crystal; symmetry; system; method; remark; direction-averaged hole mass mh (harmonic mean) [m_0]
GePt2SiTi2; #160; biaxial ε∥ = +2%, (11-20) plane; optB88-vdW; -; 0.685
In4N5Y; #166; -; PBEsol; doubtful; 0.417
AuBiO2; P3m1; -; PBE; -; 1.050
matlockite-type ClFSr; #129; biaxial ε∥ = +2.4%, (001) plane; revPBE; doubtful; 1.615
BST 50/50; #25; -; vdW-DF-cx; doubtful; 1.138
zinc-blende BP; F-43m; -; TASK; -; 0.229
FH3Na4; #221; -; PBEsol; -; 1.402
Li5SbO5; C2/m; -; vdW-DF-cx; -; 1.596
BiLi2NbO6; #146; -; r²SCAN; doubtful; 2.279
B4In3N7; #8; at 2 GPa; LAK; -; 1.487
MoSe8W3; #25; -; LDA; -; 0.815
ScNbO4; Cmmm; +6.75% shear strain between [001] and [100]; r²SCAN; -; 2.231
Li2BiSbO6; R3; -; PW91; doubtful; 3.368
GeO6Si2; #5; biaxial ε∥ = +0.8%, (001) plane; PBEsol; doubtful; 3.270
AlGaInO6Sc; #8; biaxial ε∥ = +2.4%, (001) plane; PBE; -; 2.675
AlInO3; R3c; -0.8% biaxial strain in the (0001) plane; AM05; -; 2.437